First-principles data

- Zn2Na2O3 (P43212, No. 96), Cl substituting for O (4-fold site), 1 of 12 replaced: r2SCAN substitution energy 2.3 eV
- Ga3InS4 (P3m1, No. 156), Cd substituting for In, 1 of 4 replaced: PBE+D3(BJ) substitution energy 1.1 eV
- GeSnO4 (Cmmm, No. 65), Sb substituting for Ge, 1 of 4 replaced: LDA (remark: doubtful: it includes the strain energy of another functional's geometry) substitution energy 2.4 eV
- ReSnS4 (P-6m2, No. 187), Br substituting for S (next to 3 Re), 1 of 16 replaced: PBE+D3(BJ) substitution energy 1.2 eV
- 3C-SiC (F-43m, No. 216), P substituting for Si, 1 of 27 replaced: r2SCAN+D3(BJ)-ATM substitution energy 1.6 eV
- InAlSbAs (P3m1), Ge substituting for In (next to 3 As and 1 Sb), 1 in 9: r2SCAN (remark: doubtful) substitution energy 1.3 eV
- Co4NbTi (F-43m, No. 216), Al substituting for Co, 1 of 16 replaced: MACE-MPA-0 (machine-learned potential) substitution energy -0.7 eV
- Ti2Zr3Si3 (P63/mcm, No. 193), W substituting for Zr, 1 of 12 replaced: PET-OMat-S (machine-learned potential) substitution energy 1.3 eV
- SnTaS2 (P63/mmc, No. 194), I substituting for S, 1 of 16 replaced: optB88-vdW (remark: doubtful: it includes the strain energy of another functional's geometry) substitution energy 1.7 eV
- ZrSiC2 (R3m, No. 160), Hf substituting for Zr, 1 of 7 replaced: PBE (remark: doubtful: it includes the strain energy of another functional's geometry) substitution energy -0.2 eV
- CoIrMn2Ge2 (P-6m2, No. 187), Cu substituting for Ir, 1 of 6 replaced: r2SCAN (remark: doubtful: it includes the strain energy of another functional's geometry) substitution energy 0.7 eV
- zincblende GaAs (F-43m, No. 216), Si substituting for As, 1 of 16 replaced: PET-OMAD-S (machine-learned potential) substitution energy 1.1 eV
- AgBa2Sb (Fm-3m, No. 225), Si substituting for Sb, 1 of 8 replaced: PBE (remark: doubtful: it includes the strain energy of another functional's geometry) substitution energy 2.1 eV
- W2MoNbS8 (P-6m2), Sb substituting for W, 1 in 6: PET-OMat-S (machine-learned potential) (remark: doubtful: it includes the strain energy of another functional's geometry) substitution energy 4.9 eV
- MgCdBr2I2 (Pmm2, No. 25), S substituting for I (next to 2 Cd), 1 of 8 replaced: PET-OMat-S+D3(BJ) (machine-learned potential) substitution energy 1.7 eV
- GaIn2P2As (P3m1, No. 156), Ge substituting for As, 1 of 4 replaced: MACE-MPA-0 (machine-learned potential) substitution energy 0.7 eV